Q: What does DFT (r2SCAN) give for Ge substituting for Si (site 1 of 2) in ScSi2TaO8 [I-4m2] (1 in 6)?
A: The lattice constant a is 6.513 Å, the lattice constant c is 5.966 Å, the mean distance from the doped site to its 4 nearest neighbours is 1.725 Å and the change in volume per atom is 1.429 %.

Task: estimate the DFT (PBEsol) result for Ag3 Cd3 Sn2 [Pmm2].
Answer: bulk modulus 68 GPa

Q: What does PBE+D3(BJ) give for a neutral sulfur monovacancy (VS) (site 2 of 5) in Hf1 S5 Se1 Sn2 [P3m1] (supercell of 36 atoms)?
A: The theoretical widest gap near the Fermi level is 0.636 eV and the theoretical gap between filled and empty levels is 0.636 eV.

Task: estimate the PET-MAD-S 1.6 (machine-learned potential) result for carbon-site phosphorus (PC) in C1 N1 Nb1 Ta1 [R3m] (sublattice concentration 1/7).
Answer: substitution energy 1.8 eV

Task: estimate the DFT (PBE) result for a neutral niobium monovacancy (VNb) in A15 Nb3Ga (32-site supercell, μ_Nb at the Nb-rich limit).
Answer: formation energy 1.8 eV

Q: What does DFT (r2SCAN) give for B4 Y1 Zr1 [Immm] (remark: doubtful: it includes the strain energy of another functional's geometry)?
A: The formation energy is -0.8 eV per atom.

Task: estimate the DFT (PBE) result for Se substituting for Br in LiNaClBr [R3m] (under -1.5% of biaxial strain in the (0001) plane, 1 in 7).
Answer: lattice constant a 3.893 Å, lattice constant c 19.92 Å, mean distance from the doped site to its 6 nearest neighbours 2.841 Å and change in volume per atom 0.878 %

Task: estimate the RPBE+D3 result for a neutral arsenic-on-boron antisite defect (AsB) in a sheet of As1 B1 (supercell of 32 atoms) (remark: doubtful).
Answer: ionization potential 5.1 eV

Q: What does DFT (PBEsol) give for sulfur-site nitrogen (NS) (next to 2 Nb and 1 Ti) in Nb1 S4 Ti1 [Cmmm] (sublattice concentration 1/16)?
A: The substitution energy is 0.9 eV.

Task: estimate the revTPSS result for a two-dimensional crystal of C4 Ge1 Si3 (remark: doubtful: it includes the strain energy of another functional's geometry).
Answer: energy of mixing from SiC and GeC as such sheets 3.021 meV/atom

Q: What does PET-OMat-S (machine-learned potential) give for As1 Ga1 In1 P1 [P3m1]?
A: The bulk modulus is 57 GPa.

Q: What does PBE+D3(BJ) give for a two-dimensional crystal of Hf1 N1 P1 Pb1 [R3m] (thickness of 2 layers)?
A: The density of states within about 0.2 eV of the Fermi level is 0.367 states/eV per atom.